Calculated properties

The Fe_{Ga}–Ge_{Ga} pair in wurtzite gallium(III) nitride (charge +1, spin 5/2, about Cs symmetry, nucleus: Ge with 4 N at 1.88 Å, part of the defect, 3.2 Å from the atom with the most spin) was studied in PBEsol on HSE06 geometries (remark: the isotropic part lacks core polarization), where its isotropic ⁷³Ge hyperfine constant equals -1.64 MHz and its ⁷³Ge axial hyperfine parameter b (defined by A∥ = a + 2b) equals -0.15 MHz.
The band of the Ru-O stretch of O bonded to C and Ru (2 modes per cell) at the reacting site after the step Cu(acac)2 → Cu(acac)* + acac* on bare (0001)-oriented Ru (1.0 nm² surface cell) was studied in r2SCAN+rVV10 (remark: such values missed their lab check in r2SCAN+rVV10; the product may have lower forms), where its mean harmonic wavenumber weighted by IR intensity equals 335 1/cm and its harmonic vibrational frequency upon H-to-D isotopic substitution equals 315 1/cm.